With LDA+SOC, we obtain for CoCuBi [F-43m] a density of states within about 0.2 eV of the Fermi level of 1.062 states/eV per atom, a largest spin moment on one atom of 0.937 μB and a largest orbital moment on one atom, in size of 0.166 μB.
With DFT (r2SCAN), we obtain for MnPt4Cu3 [Pmmm] a volume of 13.8 Å³ per atom.
With r²SCAN+D3(BJ), we obtain for MoAg2 [Immm] (remark: doubtful) a net moment of 0.39 μB per atom.
Calculations on Mn7In2O6 [C2/m] with r²SCAN+rVV10 yield a density of states within about 0.4 eV of the Fermi level of 0.378 states/eV per atom, a spin polarisation near the Fermi level of 42.80 % and a largest spin moment on one atom of 4.050 μB.
With DFT-PBEsol, we obtain for Cu2Sn2P3Sb [C2] a density of states within about 0.2 eV of the Fermi level of 0.421 states/eV per atom.
Calculations on Mo3PtS7Te [Pm] (+1.2% uniaxial strain along [100]) with r²SCAN+D3(BJ) yield a lattice constant a of 5.718 Å, a lattice constant b of 3.305 Å, a lattice constant c of 12.73 Å, a density of 5.794 g/cm³, a mean distance to the nearest neighbour of 2.406 Å and a shortest distance from Te to its first shell of neighbours of 2.716 Å.
With MS-PBEl, we obtain for C20H12N4NiS8 [P-1] (at 4 GPa) a net moment of 0.02 μB per atom.
Calculations on Hg2SO4 [P2/c] (-1.6% uniaxial strain along [010]) with rev-vdW-DF2 yield a computed band gap of 1.81 eV.
Calculations on Cd3HgSe4 [R3m] with hybrid DFT (HSE06) yield a bulk modulus of 50 GPa.
With MACE-MPA-0 (machine-learned potential), we obtain for Ti5Al11 [P4mm] (+3.6% uniaxial strain along [110]) an energy relative to the unstrained cell of 11.88 meV/atom and a uniaxial stress, positive in tension of 6.320 GPa.
Calculations on C5H13Cl3N2Mg [P21] with HSE06+D3 yield a mean distance from the Mg site to its 5 nearest neighbours of 2.322 Å.
With vdW-DF-C09, we obtain for CrFCl2 [Immm] (+2% biaxial strain in the (001) plane) (remark: doubtful) a hole mass (harmonic mean over directions) of 2.596 m_e.
Calculations on D024 TiPt3 with optPBE-vdW yield a density of states within about 0.4 eV of the Fermi level of 0.605 states/eV per atom.
Calculations on Ca4Ag3Ge [R-3m] with DFT-PBEsol yield a volume of 23.7 Å³ per atom.
Calculations on LiCaBN2 [I-4m2] with DFT (LDA) yield a volume of 15.6 Å³ per atom.
With DFT-PBEsol, we obtain for AgTl5 [I4/mcm] an elastic constant C33 of 55.79 GPa, an elastic constant C44 of 5.60 GPa, a Poisson's ratio (Hill average) of 0.425, a longitudinal speed of sound in a polycrystal of 2.000 km/s, a transverse speed of sound in a polycrystal of 0.722 km/s and an elastic Debye temperature of 81.04 K.